DFT results

DFT-r2SCAN predicts that a Ga atom (neighbours O at 1.81, 1.87 and 1.88 Å; H at 1.62 Å; nearest metal Ga at 3.09 Å; 1.62 Å from the defect) at an O vacancy holding two H (charge +2; as one H on metal and a hydroxyl; the missing O was bonded to 1 In and 2 Ga; nearest metals Ga at 1.8 Å, Ga at 1.9 Å, In at 2.5 Å, Ga at 3.2 Å and Ga at 3.6 Å) in amorphous In-Ga-O with In:Ga = 1:5 (remark: not checked against measurements; a learned potential made the glass; without the cell's charged background, about 0.2 eV higher per unit of positive charge; with the core hole its sign may differ) has an initial-state Ga 1s core-level binding energy shift relative to the Ga average in the defect-free film of 0.75 eV and an initial-state Ga 1s core-level binding energy shift relative to the same atom in the defect-free structure of 1.20 eV. DFT-r2SCAN predicts that a Ga atom (with a share of the trapped electrons; neighbours O at 1.86, 1.86 and 1.91 Å; nearest metal Ga at 2.40 Å; 1.43 Å from the defect) at an O vacancy (charge 0; the missing O was bonded to 3 Ga; nearest metals Ga at 1.4 Å, Ga at 1.6 Å, Ga at 2.6 Å, Ga at 3.3 Å and Ga at 3.3 Å) in amorphous Ga-Zn-O with Ga:Zn = 5:1 (remark: not checked against measurements; a learned potential made the glass; includes a lasting rearrangement of the glass; with the core hole its sign may differ) has an initial-state Ga 1s core-level binding energy shift relative to the Ga average in the defect-free film of 0.11 eV and an initial-state Ga 1s core-level binding energy shift relative to the same atom in the defect-free structure of -0.02 eV.